Simulation summary

Ta2V2C3 (R3m) by PET-MAD-S 1.6 (machine-learned potential) → VRH shear modulus G 157.8 GPa, Hill-averaged Young's modulus 388.7 GPa, C11 463.9 GPa, C12 121.3 GPa, C13 143.3 GPa, C33 430.6 GPa
CsK2LaI6 (R3) by SevenNet-0 (machine-learned potential) → VRH shear modulus G 1.47 GPa, Hill-averaged Young's modulus 4.11 GPa, C11 9.00 GPa, C12 6.57 GPa, C13 6.17 GPa, C33 7.58 GPa
SrAuO2 (P4/mmm) by PET-OMAD-S (machine-learned potential) → VRH shear modulus G 44.95 GPa, Hill-averaged Young's modulus 117.6 GPa, C11 258.2 GPa, C12 149.6 GPa, C13 32.53 GPa, C33 112.5 GPa
In2S2Te (I41md) by DFT (PBEsol) → VRH shear modulus G 10.59 GPa, Hill-averaged Young's modulus 26.14 GPa, C11 33.57 GPa, C12 7.72 GPa, C13 8.81 GPa, C33 30.05 GPa